Computed values

With DFT-r2SCAN, we obtain for tetragonal Na5 S8 Sb1 W1 (space group P4̄) a magnetic moment of 0.00 μB/atom.
With DFT-r2SCAN, we obtain for hexagonal As2 Hf1 Zr1 (space group P6̄m2) an elastic shear modulus of 72 GPa and a modulus of elasticity of 182 GPa.
With RPBE, we obtain for the (101̄0) surface of hexagonal Ni2 Sb1 Sn1 (space group P6̄m2) a RPBE ΔE_ads(*H) of -0.31 eV.
Calculations on HgZn2BeTe4 (space group P-42m) with r2SCAN+rVV10 yield a volumetric mass density of 6.29 g/cm³, an energy above the lowest-energy combination of other phases of 27 meV/atom and an atomization energy per atom of 2.65 eV per atom.
Calculations on hexagonal Li1 N6 Re3 (space group P6₃/mcm) with DFT-r2SCAN yield a compression modulus of 123 GPa.
With r2SCAN+rVV10, we obtain for Ga2AlSe2S2 (space group Pnnm) a magnetic moment of 0.00 μB/atom.
Calculations on ZrTiNi2 (space group Amm2) with DFT-r2SCAN yield an elastic shear modulus of 31 GPa and a modulus of elasticity of 86 GPa.
With DFT-r2SCAN, we obtain for MgZrAs2 (space group P63mc) a mean atomic volume of 20.8 A^3/atom.
With r2SCAN+rVV10, we obtain for rhombohedral Be6 Br12 I1 K1 (space group R3̄) an elastic shear modulus of 7 GPa and a modulus of elasticity of 17 GPa.
With DFT-r2SCAN, we obtain for the (1 0 0) surface of orthorhombic Cu1 Na1 Sn1 Te2 (space group Pnma) a surface energy of 0.18 J/m2.
Calculations on rhombohedral Cd1 Mg1 O2 (space group R3̄m) with DFT-HSE06 yield a theoretical electronic band gap of 2.96 eV.
With DFT-r2SCAN, we obtain for monoclinic C3 Cr2 Hf2 (space group C2/m) a highest magnetic moment on any atom of 1.23 Bohr magnetons, a μ_0M_s of 0.00 T, an absolute value of the spin polarization at EF of 0.00 % and an energy advantage of parallel spin alignment over the best alternative arrangement of -30 meV per magnetic atom.
With DFT-r2SCAN, we obtain for the (0 1 2) surface of orthorhombic Mo1 Ni2 Ta3 (space group Fmm2) (spin-unpolarized) a surface energy of 2.97 J/m2.
Calculations on the (1 0 2) surface of tetragonal As4 Ge2 Pt1 Sn1 (space group I4̄2m) with r2SCAN+rVV10 yield a surface energy of 0.45 J/m2.
Calculations on a neutral O vacancy in Ba6La3Cu6Ta3O25 (space group Pmmm) (O-rich) with DFT-r2SCAN yield a ΔEf of 0.50 eV.
With DFT-r2SCAN, we obtain for a neutral missing nitrogen atom (VN) in cubic N8 Nb3 Zr5 (space group Im3̄m) (N-rich) a ΔEf of 0.57 eV.
Calculations on the (0001) surface of hexagonal Ac1 Cs1 O2 (space group P6₃/mmc) with r2SCAN+rVV10 yield an ionization potential of 2.07 eV.
With r2SCAN+rVV10, we obtain for monoclinic Bi2 Cl4 S1 (space group P2₁/m) a theoretical electronic band gap of 2.12 eV.
Calculations on rhombohedral In1 Rb1 Se1 Te1 (space group R3m) with r2SCAN+rVV10 yield a volumetric mass density of 5.31 g/cm³, an energy above the lowest-energy combination of other phases of 123 meV/atom and an atomization energy per atom of 3.04 eV per atom.
With DFT-r2SCAN, we obtain for hexagonal N3 Sc1 Zn3 (space group P6₃/mmc) a mean atomic volume of 11.4 A^3/atom.
With DFT-r2SCAN, we obtain for a dilute O solute in CeYN2 (space group R-3m) a ΔH_sol(O on N site) of -6.41 eV, an enthalpy of solution of O substituting for N at the solubility limit of 0.09 eV and a relaxation volume of O on the N site of -0.4 Å³.
With DFT-r2SCAN, we obtain for trigonal Ba1 Hf6 S24 Sb4 Ta2 (space group P3̄1m) a theoretical electronic band gap of 1.40 eV.
With r2SCAN+rVV10, we obtain for the (1 2 0) surface of orthorhombic Ag2 Ba1 Ge1 S4 (space group Ama2) (remark: perhaps lowered by a distortion) a surface energy of 0.64 J/m2.
Calculations on the (0 4 1) surface of orthorhombic scandium digermanide (space group Cmcm) with DFT (LDA) yield a surface energy of 1.46 J/m2.
With DFT-r2SCAN, we obtain for the (1 1 0) surface of cubic Zn₂Ti₃O₈ an Ead (intact CH₄, r2SCAN) of -0.26 eV.
Calculations on tetragonal Cl2 La2 O7 Ti1 W1 (space group P4₂/m) with DFT-HSE06 yield a theoretical electronic band gap of 3.55 eV.
With DFT-r2SCAN, we obtain for tetragonal As3 B4 Fe12 (space group P4₂/mmc) (remark: the magnetic order is undecided) a highest magnetic moment on any atom of 2.57 Bohr magnetons, a μ_0M_s of 1.64 T, an absolute value of the spin polarization at EF of 44 % and an energy advantage of parallel spin alignment over the best alternative arrangement of 2 meV per magnetic atom.
Calculations on CoNiSi (space group Pnma) with DFT-r2SCAN (remark: the magnetic order is undecided) yield a highest magnetic moment on any atom of 1.16 Bohr magnetons, a μ_0M_s of 0.46 T, an absolute value of the spin polarization at EF of 1 % and an energy advantage of parallel spin alignment over the best alternative arrangement of 0.0 meV per magnetic atom.
Calculations on the (1 0 0) surface of B20 ruthenium monosilicide with DFT-r2SCAN (remark: on (100), next to Ru) yield a r2SCAN activation energy for CH₄ dissociation from the gas phase of 0.51 eV, a dissociation barrier of adsorbed CH₄ (r2SCAN) of 0.78 eV, a TS energy for CH₄ bond scission calculated with the r2SCAN meta-GGA of 0.51 eV and a dissociative chemisorption energy of CH₄ with fragments on neighbouring sites at the r²SCAN level of 0.41 eV.
Calculations on BaMgTe2 (space group I-42d) with r2SCAN+rVV10 yield a mean atomic volume of 36.6 A^3/atom.
Calculations on hexagonal O8 W3 Zn2 (space group P6₃mc) with DFT-r2SCAN yield a mean atomic volume of 11.1 A^3/atom.
With DFT-r2SCAN, we obtain for orthorhombic C2 Hf1 Ta2 (space group Fddd) a compression modulus of 232 GPa.